Computed values

## corundum (aluminum(III) oxide), Hf-for-Al substitution next to an O vacancy, charge -1, spin 1, about C1 symmetry, nucleus: Al with 5 O at 1.88 to 2.02 Å, 3.02 Å from the atom with the most spin
HSE06 results
remark: the ground state is unsure; the isotropic part lacks core polarization
smallest-magnitude principal component of A(²⁷Al): 62.0 MHz
intermediate-magnitude principal value of the ²⁷Al hyperfine tensor: 64.0 MHz
largest-magnitude principal component of A(²⁷Al): 74.9 MHz

## wurtzite AlN (space group P63mc), Zr on Al's site next to interstitial N, charge -1, spin 1/2, about C1 symmetry, nucleus: Al with 4 N at 1.78 to 1.92 Å, 1.78 Å from the atom with the most spin
HSE06 results
remark: this charge is never the stable one; the isotropic part lacks core polarization
smallest-magnitude principal component of A(²⁷Al): -8.72 MHz
intermediate-magnitude principal value of the ²⁷Al hyperfine tensor: -11.5 MHz
largest-magnitude principal component of A(²⁷Al): -13.1 MHz